Computed values

According to r2SCAN with a full core hole, an O atom (of a hydroxyl; neighbours Ga at 1.93 Å (which has 5 O), Zn at 2.02 Å (5 O), Zn at 2.14 Å (4 O); H at 0.983 Å; 0.98 Å from the defect) at interstitial H (charge +1; as a hydroxyl; nearest metals Zn at 2.3 Å, Ga at 2.6 Å, Ga at 2.6 Å, Zn at 2.6 Å and Zn at 2.7 Å) in Ga-Zn-O in the amorphous phase (Ga:Zn at. ratio 1:1) (1 eV broadening, energies calibrated against the measured ZnO peak) (remark: not checked against measurements; a learned potential made the glass) has a peak absorption cross section at the oxygen K edge (1st peak out of 2) of 1.07 Mb and an O K-edge XANES peak height (absolute cross section, 2nd of 2 peaks) of 1.43 Mb.
According to binary-encounter-Bethe (BEB) theory on G0W0 levels//ωB97X-D3(BJ), gaseous nBuOH (name: 1-butanol) (remark: not checked against measurements) has a total electron-impact ionization cross section at 100 eV of 13.4 Å², a total electron-impact ionization cross section at 200 eV of 10.8 Å², a total electron-impact ionization cross section at 500 eV of 6.36 Å² and a total electron-impact ionization cross section at 1000 eV of 3.86 Å².
According to HSE06 on r2SCAN geometries, an O atom (bonded to 1 In and 2 Zn; 3.34 Å from the defect) at an O vacancy with one H 3.8 Å away (charge -1; as H on metal; the missing O was bonded to 1 Ga and 2 Zn; the metals nearest to the vacant site are In at 1.6 Å, In at 1.8 Å, Zn at 1.9 Å, Zn at 3.5 Å and In at 3.6 Å) in a-In–Ga–Zn–O with cation ratio In:Ga:Zn = 5:1:3 (remark: such values missed their lab check; a learned potential made the glass; it may ionize in a larger cell; metals trap two of the electrons, and in HSE06 such forms are almost never as stable as charge +1) has a C_Q(¹⁷O) of 2.80 MHz.
According to r2SCAN with semicore states, a Ga atom (bonded to 4 O at 1.81 to 1.92 Å) in amorphous Ga2O3 (defect-free, quenched sample 5) (remark: such values missed their lab check; a learned potential made the glass; the sign means little, as η is near 1) has a ⁷¹Ga quadrupole coupling constant (C_Q) of 22.9 MHz.
At the HSE06 ΔSCF on r2SCAN+rVV10 geometries level, a Hf atom (bonded to 4 N, and to F of the surface) of intact adsorbed Hf(NEtMe)4 on fluorinated monoclinic HfO2(-111) surface (18.3 F/nm²) (surface concentration Γ = 0.76 nm⁻²) (remark: its lab check passed, but had no case like this; the surface is metastable, as it has a lower form; its calibration, in a metal, may not carry over; a bond of the surface opens; less sure for a transition metal in a compound) shows a Hf 4f7/2 core ionization energy (relative to the vacuum level of the surface with no adsorbate, calibrated using one experimental peak) of 21.65 eV.
At the r2SCAN with semicore states level, an O atom (bonded to 1 In, 1 Ga and 1 Zn at 1.84 to 2.13 Å) in amorphous In-Ga-Zn oxide (In:Ga:Zn = 3:2:1) (defect-free, quenched sample 4) (remark: such values missed their lab check; a learned potential made the glass) shows a C_Q(¹⁷O) of 4.30 MHz.
According to HSE06 on r2SCAN geometries, an In atom (bonded to 5 O; 3.58 Å from the defect) at interstitial H (charge -1; as H on metal; nearest metals In at 1.9 Å, In at 2.8 Å, In at 2.8 Å, In at 3.1 Å and In at 3.5 Å) in non-crystalline In2O3 (remark: such values missed their lab check, which had only other elements; a learned potential made the glass; usually not the lowest form at this charge) has a ¹¹⁵In C_Q of 296 MHz.
According to G0W0@ωB97X-D3(BJ)//ωB97X-D3(BJ), gaseous Zn(SMe) (name: (methanethiolato)zinc) (remark: not checked against measurements) has a binding energy of the occupied level numbered 7 from the HOMO, degenerate sets counted once of 17.2 eV, a binding energy of the occupied level numbered 8 from the HOMO, degenerate sets counted once of 17.3 eV, a binding energy of the occupied level numbered 9 from the HOMO, degenerate sets counted once of 19.9 eV and a binding energy of the occupied level numbered 10 from the HOMO, degenerate sets counted once of 23.8 eV.
At the ωB97M-V/C-PCM//B3LYP-D4 level, F⁻ attack on a SiH2(GeH3)-GeH3 cluster representing SiGe with Si–Ge bond rupture in aqueous medium (2 extra explicit H2O, [etchant] = 1 M, associative alternative to the lowest pathway found) (remark: this method missed its lab check; rough, as a constrained structure stands in for a saddle; ωB97M-V's barriers for Ge and SiGe are far above those from measured etch rates) shows an activation free energy at 25 °C (largest rise from the reactants or any earlier minimum) of 52.7 kJ mol⁻¹.
According to r2SCAN, Be on B's site next to interstitial H in BN (F-43m) (charge 0, Cs symmetry) has a length of the defect's H-N bond of 1.016 Å, a H···A distance (A = nearest acceptor faced by the defect H, here N) of 1.713 Å, a length of the defect's Be-H bond of 1.399 Å and a net spin magnetic moment of 0 μB.
According to r2SCAN+rVV10, an O atom (in CHO2; bonded to C, and to 2 Y of the surface) of reacted HCOOH (split into CHO2 (on Y) and H (on O)) on fluorinated bixbyite Y2O3(111) surface (3.1 bridging F/nm²) (surface concentration Γ = 0.52 nm⁻²) (remark: other products may be lower) has a bonded O–C distance of 1.27 Å, a distance from O to the nearest surface Y atom of 2.59 Å, a longest O–Y bond length to the surface of 2.60 Å and a vertical distance above the highest heavy atom of the adsorbate-free surface of 0.2 Å.
At the LAK on r2SCAN geometries level, an O atom (bonded to 3 In and 1 Zn at 1.98 to 2.22 Å) in amorphous In-Ga-Zn oxide (In:Ga:Zn = 3:1:1) (defect-free, quenched sample 8) (remark: such values missed their lab check; a learned potential made the glass; the sign means little, as η is near 1) shows a C_Q(¹⁷O) of -0.84 MHz.